First-principles data

At the rSCAN level, the (11-20) surface of Al<sub>2</sub>NP (space group R3m) (6.9 Å film) (remark: doubtful: it includes the strain energy of another functional's geometry) shows a surface energy γ of 0.56 J/m².

At the PBEsol level, the (010) surface of orthorhombic CoTe2 (space group Pnnm) (15.7 Å film) (remark: doubtful: it includes the strain energy of another functional's geometry) shows a surface energy γ of 0.52 J/m².

Experimentally, Y2O3 (cubic, Ia-3) has a mean surface energy of 1.66 J/m² (surface enthalpy). At the PBE level, the (0001) surface of Y2O3 (space group R-3c) (5.1 Å film) shows a surface energy γ of 1.26 J/m².

At the PBE level, the (001) surface of Ni<sub>2</sub>BaAs<sub>2</sub> (space group C2/m) (11.7 Å film) (remark: doubtful: it includes the strain energy of another functional's geometry) shows a surface energy γ of 0.56 J/m².

According to MEAM (force field), the (111) surface of Cu3Au-type Cu<sub>3</sub>Pt (6.5 Å film) has a surface energy γ of 1.39 J/m².

At the r²SCAN level, the (010) surface of CuSe2 (space group Pnnm) (6.1 Å film) (remark: doubtful: it includes the strain energy of another functional's geometry) shows a surface energy γ of 0.16 J/m².

At the PET-MAD-S 1.6 (machine-learned potential) level, the (101) surface of dimanganese boride (Mn<sub>2</sub>B) (space group I4/mcm) (6.4 Å film) shows a surface energy γ of 3.85 J/m².

According to LDA, the (110) surface of LiAlH4 (space group P-43m) (5.7 Å film) (remark: doubtful: it includes the strain energy of another functional's geometry) has a surface energy γ of 0.18 J/m².

At the LDA level, the (11-20) surface of Ga<sub>2</sub>InSbAs<sub>2</sub> (space group P3m1) (6.3 Å film) shows a surface energy γ of 0.68 J/m².

When HAlO2 (boehmite, Cmcm) is measured, the mean surface energy is 0.5 J/m². According to MACE-MPA-0+D3(BJ) (machine-learned potential), the (010) surface of diaspore (HAlO<sub>2</sub>) (space group Pnma) (7.1 Å film) has a surface energy γ of 1.93 J/m².

At the PET-OMAD-S (machine-learned potential) level, the (100) surface of δ-dinickel silicide (7.4 Å film) shows a surface energy γ of 2.06 J/m².

At the PBEsol level, the (100) surface of Sc3Al2N5 (space group C2/m) (13.2 Å film) shows a surface energy γ of 3.08 J/m².

As measured, Au (Fm-3m) has a mean surface energy of 1.4 J/m² (solid-vapor). According to EAM (force field), the (10-10) surface of hcp gold (space group P6<sub>3</sub>/mmc) (5.0 Å film) has a surface energy γ of 1.21 J/m².

According to PBE, the (010) surface of NiRuGe<sub>2</sub> (space group Pmn2<sub>1</sub>) (5.7 Å film) has a surface energy γ of 2.15 J/m².

At the MS2 level, the (110) surface of niobium diarsenide (NbAs<sub>2</sub>) (space group C2/m) (9.3 Å film) (remark: doubtful: it includes the strain energy of another functional's geometry) shows a surface energy γ of 1.54 J/m².

According to PET-OMat-S (machine-learned potential), the (110) surface of InAgYNa (space group P4mm) (5.1 Å film) has a surface energy γ of 0.54 J/m².

According to PBEsol, the (100) surface of gallium antimonide (GaSb) (space group I-4m2) (13.9 Å film) (remark: doubtful: it includes the strain energy of another functional's geometry) has a surface energy γ of 0.47 J/m².

According to MACE-MPA-0 (machine-learned potential), the (100) surface of SnCuAg<sub>2</sub> (space group P2<sub>1</sub>/m) (4.9 Å film) has a surface energy γ of 0.60 J/m².

Experiment gives ZnTe (F-43m) a surface energy of 0.56 J/m² ((110) face, fracture energy, fracture experiments). At the MACE-MPA-0 (machine-learned potential) level, the (11-20) surface of wurtzite zinc telluride (6.5 Å film) shows a surface energy γ of 0.18 J/m².

At the r²SCAN level, the (11-20) surface of AuTlP<sub>2</sub> (space group R3m) (8.1 Å film) (remark: doubtful: it includes the strain energy of another functional's geometry) shows a surface energy γ of 0.42 J/m².

At the PBEsol level, the (11-20) surface of Li4Ag2InBi (space group R3m) (7.0 Å film) shows a surface energy γ of 0.69 J/m².

At the PET-OMat-S (machine-learned potential) level, the (101) surface of Th<sub>3</sub>Ge<sub>2</sub> (space group P4/mbm) (7.3 Å film) shows a surface energy γ of 1.35 J/m².

At the CHGNet 0.3.0 (machine-learned potential) level, the (0001) surface of Au3Mg2 (space group P-3m1) (11.2 Å film) shows a surface energy γ of 0.14 J/m².

At the PBE level, the (010) surface of PtHfSi (space group Pnma) (5.9 Å film) shows a surface energy γ of 2.23 J/m².